Simulation summary

| crystal | space group | case | theory | remark | result |
|---|---|---|---|---|---|
| amorphous multicomponent oxide with In, Ga and Zn cations in a mole ratio of 1:3:2 | - | Ga atom (bonded to 4 O; 3.86 Å from the defect) at an O vacancy holding one H (charge +1; as H on metal; the missing O was bonded to 2 Ga and 1 Zn; nearest metals Ga at 1.7 Å, Zn at 1.9 Å, Ga at 2.1 Å, Ga at 2.9 Å and In at 3.5 Å) | DFT (r2SCAN) | not checked against measurements; a learned potential made the glass; without the cell's charged background, about 0.2 eV higher per unit of positive charge; with the core hole its sign may differ | initial-state Ga 1s binding-energy shift (relative to its element's mean in the defect-free film) 0.14 eV; initial-state Ga 1s binding-energy shift (relative to the same atom without the defect) -0.04 eV |
| gaseous V(CH3)Cl3 | - | - | ωB97M-V//ωB97X-D3(BJ) | - | ground-state spin multiplicity 2 |
| gaseous PH2Me | - | name: methylphosphine | B2GP-PLYP-D3(BJ)//ωB97X-D3(BJ) | not checked against measurements | adiabatic ionization energy 8.82 eV |
| 4L-WSe$_2$ (AbA CaC AbA BcB) | - | sites lettered from the bottom, anions in capitals | rev-vdW-DF2 | not checked against measurements | lattice constant (fixed at the lone layer's) 3.299 Å; interlayer binding energy (per interface) 22.44 meV/Å²; electrostatic potential step (vacuum above minus below) -53.5 mV; out-of-plane 2D polarization (positive upward) -0.474 pC/m |
| gaseous CHFCHCH2 | - | - | ωB97M-V//ωB97X-D3(BJ) | not checked against measurements | adiabatic ionization energy 7.79 eV |
| unsupported 8-cation-layer HfO$_2$ (011) slab cleaved from the monoclinic P21/c phase | - | with 3 × (O added as a peroxide) on each face per 37 Å² cell | r2SCAN+rVV10 | not checked against measurements | change from the bulk in the spacing between cation layers 7 and 8 (counted from the face with the higher vacuum level) -2.9 % |
| amorphous In2O3 | - | O atom (neighbours In at 2.08 Å (which has 6 O), In at 2.15 Å (5 O), In at 2.16 Å (5 O), In at 2.26 Å (6 O)), defect-free, quenched sample 1, 1 eV broadening, energy scale calibrated to ZnO's measured peak | r2SCAN with half a core hole | not checked against measurements; a learned potential made the glass | peak cross-section of the O K-edge absorption (1st of 2 peaks) 1.03 Mb; peak cross-section of the O K-edge absorption (2nd of 2 peaks) 1.18 Mb |
| the aqueous cleavage of the Ge-Ge bond of GeH(GeH3)F-GeH3 (a cluster model of germanium) by HF | - | 3 further explicit waters, etchant at 1 mol/L, associative path | LC-ωPBE-D3(BJ)/SMD//B3LYP-D4 | this method missed its lab check; the change with temperature is unreliable; ωB97M-V's barriers for Ge and SiGe are far above those from measured etch rates | log10 of the Eyring rate per bond in s⁻¹ (80 °C, 1 mol/L of etchant) -12.7 |
| 3C-silicon carbide | F-43m | F$_\text{i}$, charge +1, no free-carrier scattering, 1e20 defects/cm³ | HSE06 (partly with r2SCAN force constants) + T-matrix and Boltzmann transport | the same calculation in r2SCAN missed its lab check on dopants that give free carriers; the defect's scattering is probably a little low; may not be converged in the phonon mesh; from a small supercell, whose images affect the defect strongly; rough, as an atom is too loosely held to be harmonic | lattice thermal conductivity at 300 K (with only the defect's force-constant change, as if it had no mass) 319 W/(m K) |
| C substituting for Si at the Σ3 (112)[1-10] symmetric tilt grain boundary in fluorite CoSi2 | - | 2.89 solute atoms per nm² | LAK + Landauer transport | the same calculation in r2SCAN missed its lab check on pure metals' clean boundaries; the solute changed the boundary's structure; may not be converged | specific resistance added to the clean boundary's 1.05 fΩ m²; specific resistance 2.86 fΩ m²; mean electron reflection probability 69.8 %; Landauer conductance per area 0.2440 ×10¹⁵ S/m² |
| α-cristobalite SiO2(101) with 4.9 single silanols per nm² | - | etch step (*O)2TiF2 + HF(g) → (*O)TiF3 + *OH (HF breaking the Ti-O back bond; once the site has reacted with 1 HF; Ti in place of the reacting Si atom; the site also has a dative bond to *OH), 1.63 nm² cell | transition-state theory on RPBE//r2SCAN+rVV10 | r2SCAN+rVV10 missed its lab check on barriers | log10 of the rate of crossing the barrier in s⁻¹ (from the gas at 1 Torr, per free site, 250 °C) -0.5; log10 of the rate of crossing the barrier in s⁻¹ (from the gas at 1 Torr, per free site, 600 °C) 0.7; log10 of the rate constant of crossing the barrier in s⁻¹ (from the adsorbed state, 25 °C) 2.0; log10 of the rate constant of crossing the barrier in s⁻¹ (from the adsorbed state, 250 °C) 6.5; log10 of the rate constant of crossing the barrier in s⁻¹ (from the adsorbed state, 600 °C) 9.0 |
| Al5W | P6322 | W on Al's site, site of multiplicity 2 and symmetry 3.2, lowest such form found | PBEsol + dilute-defect thermodynamics with r2SCAN vibrations | not checked against measurements | log10 of the equilibrium concentration per lattice site at 400 °C (stoichiometric crystal) -10.8; log10 of the equilibrium concentration per lattice site at 400 °C (0.2 at.% excess Al) -18.6; log10 of the equilibrium concentration per lattice site at 400 °C (0.2 at.% excess W) -2.7 |
| Si(100)-(2×1) with 0.5 ML OH and 0.5 ML H (one of each on every dimer, OH all on one side of the row) | - | band of the O-H stretch of OH bonded to Si (one mode per cell) at the reacting site after the step O-H* + HfCl4 → O-HfCl3* + HCl, 1.2 nm² cell | DFT-PBEsol | the product may have lower forms | mean length of the stretching bonds 0.973 Å |
| gaseous Si(NH2)⁻ | - | triplet, anion of: amidosilicon | ωB97X-D3(BJ) | a ground state's spin is unsure; the ion is at best metastable | zero-point energy 0.656 eV |
| Y-doped layered hexagonal Al$_{0.67}$Sc$_{0.33}$N (8.33% of cation sites, layers held flat) | - | stress-free, one quasi-random Al28Sc16Y4N48 cell | r2SCAN+rVV10 | - | effective coordination number of Al 4.4; mean bond length of Al 1.984 Å; effective coordination number of Sc 4.8; mean bond length of Sc 2.122 Å; effective coordination number of Y 4.9; mean bond length of Y 2.230 Å |
| the aqueous equilibrium [HfCl(OH)5]²⁻ + Cl⁻ + H⁺ ⇌ [HfCl2(OH)4]²⁻ + H2O | - | - | LC-ωPBE-D3(BJ)/SMD//B3LYP-D4 with no outer waters and a literature proton hydration energy | not checked against measurements, and ωB97M-V/SMD's mean absolute error on binding constants is 8.1 log units | log10 of the equilibrium constant at 25 °C 15.0 |
| a-Si$_3$N$_4$ slab terminated by NH$_2$ (4.3 nm⁻²) and NH (4.3 nm⁻²) | - | reaction [C2H3O2]* + Mo(PhEt)2 → [C2H3O2]Mo(PhEt)* + PhEt (Mo(PhEt)2 = bis(ethylbenzene)molybdenum) at a full inhibitor layer of acetic acid (bound by AcOH + NH2* → C2H3O2* + NH3; 4.3 per nm²), 1.16 nm² cell | optB88-vdW//r2SCAN+rVV10 | not checked against measurements; crowded by its periodic images; from a constrained structure, not a true saddle; its edge-sharing tetrahedra may be unusually reactive; one patch of a glass that a learned potential made; the slab has a lower form; the top may be a constrained point on the way into the layer | activation barrier (from the adsorbed state) 2.34 eV |
| w-AlN:In with In at 16.7% of cation sites, filling adjacent (0001) cation layers successively | - | stress-free, Al40In8N48 cell, lowest unconstrained path found for polarization reversal in 48 formula units | r2SCAN+rVV10 | not checked against measurements | switching barrier 99.3 meV per formula unit |
| 5-layer stack of H-MoTe2 in AbA BcB AbA BcB AbA stacking | - | sites lettered from the bottom, anions in capitals | r2SCAN+rVV10 | not checked against measurements | conduction band minimum relative to the vacuum above (at 0.60 of the way from Γ to K) -3.957 eV; share of the conduction band minimum on layer 1 from the bottom 9 %; share of the conduction band minimum on layer 2 from the bottom 22 %; share of the conduction band minimum on layer 3 from the bottom 38 %; share of the conduction band minimum on layer 4 from the bottom 22 %; share of the conduction band minimum on layer 5 from the bottom 9 % |
| GeSi$_3$ | P-4m2 | Br$_\text{Ge}$, an ordered alloy | DD-RSH-CAM | this method missed its lab check | transition level above valence band (+1/0) 0.73 eV; transition level below conduction band (+1/0) 0.17 eV |
| Ir(CH$_2$CHCH$_2$)(CO)$_2$ dissociation into Ir(CH$_2$CHCH$_2$)(CO) and CO on the Si-terminated (011) surface of IrSi (lattice axes b < a < c) | - | - | optB88-vdW//rev-vdW-DF2 | this method puts whole depositions too far uphill | reaction energy (each species adsorbed separately) -0.25 eV |
| OH adsorbed on fluorinated monoclinic ZrO2(-111), with 18.0 F per nm² | - | coverage 0.75 per nm², intact | rev-vdW-DF2//r2SCAN+rVV10 | not checked against measurements; the surface is metastable, as it has a lower form | adsorption energy (negative if bound) -0.79 eV |
| amorphous multicomponent oxide with In, Ga and Zn cations in a mole ratio of 5:1:6 | - | In atom (bonded to 5 O; 3.55 Å from the defect) at interstitial H (charge +1; as a hydroxyl; nearest metals In at 2.6 Å, In at 2.6 Å, In at 2.7 Å, In at 2.8 Å and Zn at 3.5 Å) | HSE06 on r2SCAN geometries | such values missed their lab check, which had only other elements; a learned potential made the glass; includes a lasting rearrangement of the glass | quadrupole coupling C_Q of ¹¹⁵In 243 MHz |
| tungsten (W) | Pm-3n | vacancy-mediated migration of Co, on W's site, paired with a vacancy of W | optB86b-vdW on r2SCAN geometries | - | magnetic moment of Co (at the transition state) 0.0 μB |